{"compound": "LaN4Zr3", "space_group": "Pm-3m, no. 221", "method": "PBEsol", "density of states within about 0.2 eV of the Fermi energy [states/eV per atom]": 0.337, "isotropic shear modulus μ (Hill approximation) [GPa]": 132.6, "modulus of elasticity (Hill average) [GPa]": 331.6, "C11 [GPa]": 449.0, "C12 [GPa]": 107.1, "C44 [GPa]": 111.8}
{"compound": "AgF6HfRb", "space_group": "P312, no. 149", "method": "HSE06", "ΔE_f [eV per atom]": -3.14}
{"compound": "Mg3Cu3S4Te2", "space_group": "P3m1", "system": "at 1 GPa", "method": "PET-OMat-S (machine-learned potential)", "lowest zone-centre optic mode frequency (negative when imaginary) [cm^-1]": 16.33}
{"compound": "GeMg6O8", "space_group": "Fm-3m, no. 225", "system": "at 12 GPa", "method": "rigid-ion Morse (force field)", "V/N [Å^3/atom]": 9.5}
{"compound": "GaIn2La3", "space_group": "P-3m1, no. 164", "method": "r²SCAN", "density of states within about 0.2 eV of the Fermi energy [states/eV per atom]": 0.491}
{"compound": "CuPdV2", "space_group": "P4/mmm, no. 123", "method": "LDA", "V/N [Å^3/atom]": 12.6}
{"compound": "BeCu2SiTe4", "space_group": "I-4, no. 82", "method": "r²SCAN", "calculated band gap [eV]": 0.81}
{"compound": "ordered Mg0.5Cd0.25Zn0.25O", "space_group": "P-4m2, no. 115", "method": "revTPSS", "remark": "doubtful: it includes the strain energy of another functional's geometry", "ΔE_f [eV per atom]": -1.89}
{"compound": "Cs2Pb2I2Cl3Br", "space_group": "Amm2", "system": "+3.6% shear strain between [100] and [001]", "method": "SG4", "remark": "without LO-TO splitting", "highest Γ-point phonon frequency [cm^-1]": 216}
{"compound": "Al4GaZn", "space_group": "P4/mmm, no. 123", "method": "r²SCAN", "ΔE_f [eV per atom]": 0.04}
{"compound": "ordered InP0.25As0.5Sb0.25", "space_group": "Pmm2, no. 25", "method": "PET-MAD-S 1.6 (machine-learned potential)", "Θ_D (elastic) [K]": 230.5}
{"compound": "Ni2Pt7", "space_group": "P-31m, no. 162", "system": "at 5 GPa", "method": "HSEsol", "V/N [Å^3/atom]": 14.0}
{"compound": "ordered BeHg0.5Zn0.5Te2", "space_group": "P3m1, no. 156", "method": "PBEsol", "B_0 [GPa]": 51}
{"compound": "Be2F6Mg", "space_group": "P-31m, no. 162", "method": "r²SCAN", "V/N [Å^3/atom]": 8.5}
{"compound": "Nb3Ru", "space_group": "Immm", "method": "MS0", "V/N [Å^3/atom]": 16.6}
{"compound": "F3Li3MoO3", "space_group": "R3, no. 146", "system": "at 4.5 GPa", "method": "r²SCAN", "static k value": 8.6}
{"compound": "Ge2Ni2Sc", "space_group": "I4/mmm, no. 139", "method": "HSE12s+SOC", "density of states within about 0.2 eV of the Fermi energy [states/eV per atom]": 0.417}
{"compound": "CrF3O3Rb3", "space_group": "R3, no. 146", "method": "PBEsol", "remark": "without LO-TO splitting", "highest Γ-point phonon frequency [cm^-1]": 892}
{"compound": "BaAg2SiSe4", "space_group": "I-42m", "method": "LDA", "ΔE_f [eV per atom]": -0.75}
{"compound": "AgAl2CuO4", "space_group": "P-3m1, no. 164", "system": "(2+2) SL", "method": "HSE06", "calculated band gap [eV]": 2.24}
{"compound": "BiKO6Ti2", "space_group": "P4mm, no. 99", "method": "LDA", "calculated band gap [eV]": 2.31, "experiment": "K0.5Bi0.5TiO3 (alloy, P4mm): optical gap = 3.01 eV (ceramic, direct-gap Tauc plot, UV-visible Tauc plot)"}
{"compound": "ScAl4Sb4P", "space_group": "I-4", "method": "r²SCAN", "C33 [GPa]": 83.54, "C44 [GPa]": 27.62, "highest Γ-point phonon frequency of the simulation cell [cm^-1]": 384.9, "alloy formation enthalpy from the I-4 parent compounds ScAl4P5 and ScAl4Sb5 [meV atom⁻¹]": 36.28, "isotropic Poisson ratio (VRH)": 0.328, "polycrystalline longitudinal elastic wave velocity v_l [km s⁻¹]": 4.725}
{"compound": "K2NiF4-type F4MgRb2", "system": "+3% strain applied along the [100] axis", "method": "LDA", "remark": "without LO-TO splitting", "highest Γ-point phonon frequency [cm^-1]": 507}
{"compound": "CsLi2S4Ta", "space_group": "I-42m, no. 121", "method": "PBEsol", "C33 [GPa]": 38.69, "C44 [GPa]": 6.30, "highest Γ-point phonon frequency of the simulation cell [cm^-1]": 428.4, "isotropic Poisson ratio (VRH)": 0.338, "polycrystalline longitudinal elastic wave velocity v_l [km s⁻¹]": 3.241, "transverse elastic wave velocity in the polycrystal [km s⁻¹]": 1.604}